DFT results

1. m-zirconia, platinum-for-zirconium substitution (PtZr): DD-RSH-CAM (remark: spin-orbit coupling matters here, and is left out; less sure for a partly filled d or f shell; a charge may not be stable; the carriers may be the host's own) (+1/+2) CTL above the VBM 0.01 eV, (+1/+2) CTL below the CBM 6.28 eV